- intermetallic Fe<sub>7</sub>Co (No. 139), (100)-oriented surface, 9.9 Å film: MS0 (remark: doubtful: it includes the strain energy of another functional's geometry) E<sub>surf</sub> 2.52 J/m^2